First-principles data

crystal & space group & system & functional & remark & result \\
\hline
KTaSe$_{2}$ & P6$_{3}$/mmc, #194 & - & DFT (LDA) & - & lowest optical phonon at the zone centre (negative if imaginary) 36.09 cm⁻¹ \\
BaPtAl$_{2}$ & Cmcm, #63 & - & PET-OMat-S (machine-learned potential) & - & lowest optical phonon at the zone centre (negative if imaginary) 51.77 cm⁻¹ \\
VAu5As & P4/mmm & - & DFT (LDA) & not the ground state & lowest optical phonon at the zone centre (negative if imaginary) 55.67 cm⁻¹ \\
CuAg3 & Pm-3m & - & DFT (PBEsol) & - & lowest optical phonon at the zone centre (negative if imaginary) 115.2 cm⁻¹ \\
La$_{4}$AgSe$_{7}$ & C2/m, #12 & - & SevenNet-0 (machine-learned potential) & - & lowest optical phonon at the zone centre (negative if imaginary) 12.65 cm⁻¹ \\
TaIr$_{2}$ & Fd-3m, #227 & - & DFT (PBEsol) & - & lowest optical phonon at the zone centre (negative if imaginary) -110.2 cm⁻¹ \\
Fe2Te3 & R-3 & - & SevenNet-0 (machine-learned potential) & - & lowest optical phonon at the zone centre (negative if imaginary) 57.42 cm⁻¹ \\
Pd$_{4}$Ag$_{2}$ZnCd & P4/mmm, #123 & - & hybrid DFT (HSE06) & - & lowest optical phonon at the zone centre (negative if imaginary) 68.64 cm⁻¹ \\
LiAgMoO4 & I-4 & - & DFT (PBEsol) & - & lowest optical phonon at the zone centre (negative if imaginary) 68.28 cm⁻¹; mean electronic relative permittivity 3.681; long-wavelength refractive index (mean over directions) 1.919; birefringence (extraordinary less ordinary index) 0.145 \\
MgIn2 & I4/mmm & +1.5% uniaxial strain along [110] & vdW-DF-cx & - & lowest optical phonon at the zone centre (negative if imaginary) 47.23 cm⁻¹ \\
SrSn$_{2}$Te$_{3}$ & P-3m1, #164 & - & PET-OMat-S (machine-learned potential) & - & lowest optical phonon at the zone centre (negative if imaginary) 33.46 cm⁻¹ \\
TlRbK$_{2}$Cl$_{4}$ & P2/m, #10 & - & DFT (PBEsol) & - & lowest optical phonon at the zone centre (negative if imaginary) 37.40 cm⁻¹; mean electronic relative permittivity 2.816; onset of strong absorption (10 per μm) 4.488 eV; reflectance at 589 nm 8.724 %; refractive index at 589 nm 1.838; extinction coefficient at 589 nm 0.000 \\
TiNiSi2 & Cmcm & - & DFT (PBEsol) & - & lowest optical phonon at the zone centre (negative if imaginary) 117.0 cm⁻¹ \\
MgHg$_{2}$Zn$_{2}$Se$_{5}$ & R3m, #160 & - & PET-OMat-S (machine-learned potential) & - & lowest optical phonon at the zone centre (negative if imaginary) 20.13 cm⁻¹ \\
Ta$_{2}$W$_{2}$Cu & I4/mmm, #139 & - & PET-OMat-S (machine-learned potential) & - & lowest optical phonon at the zone centre (negative if imaginary) 93.20 cm⁻¹ \\
Nb6NiPt & Pm-3 & - & SevenNet-l3i5 (machine-learned potential) & - & lowest optical phonon at the zone centre (negative if imaginary) 77.30 cm⁻¹ \\
Co$_{7}$Ni$_{2}$Cu & P3m1, #156 & - & SevenNet-l3i5 (machine-learned potential) & - & lowest optical phonon at the zone centre (negative if imaginary) 39.12 cm⁻¹ \\
BaMgYTaO$_{6}$ & F-43m, #216 & - & BEEF-vdW & - & lowest optical phonon at the zone centre (negative if imaginary) -271.8 cm⁻¹ \\
Ru$_{9}$Pt & P-6m2, #187 & - & PET-OMat-S (machine-learned potential) & - & lowest optical phonon at the zone centre (negative if imaginary) 46.95 cm⁻¹ \\
ordered Ti$_{2}$Zn$_{0.5}$Cd$_{0.5}$ & Pmmn, #59 & - & hybrid DFT (HSE06) & - & lowest optical phonon at the zone centre (negative if imaginary) 74.30 cm⁻¹ \\
B$_{7}$N$_{2}$P$_{3}$As$_{2}$ & R3m, #160 & - & PET-OMAD-S (machine-learned potential) & - & lowest optical phonon at the zone centre (negative if imaginary) 93.72 cm⁻¹ \\
Bi4As2Te3 & P-3m1 & - & SevenNet-l3i5+D3(BJ) (machine-learned potential) & - & lowest optical phonon at the zone centre (negative if imaginary) 17.42 cm⁻¹ \\
Pd2Pb3 & P63/mmc & - & hybrid DFT (HSE06) & - & lowest optical phonon at the zone centre (negative if imaginary) 31.63 cm⁻¹ \\
H3Te2 & P1 & - & rev-vdW-DF2 & - & lowest optical phonon at the zone centre (negative if imaginary) 34.19 cm⁻¹ \\